Simulation summary

DFT (r2SCAN) run on Mg-segregated Ru(0001)/α-quartz SiO2(0001) coincidence interface, O-terminated, lowest-energy site, one solute atom per 0.82 nm², 13:4 surface unit cell match, twist angle 13.9°, SiO2 strain -0.9% and -0.9% (remark: an idealized interface, with no sites tried inside the SiO2; a lower, rearranged form isn't counted) finished: distance between the magnesium solute and its closest oxygen neighbor = 1.93 Å, Bader partial charge of the Mg impurity atom = 1.74 e, volume of the Voronoi polyhedron around the Mg solute = 13.9 Å3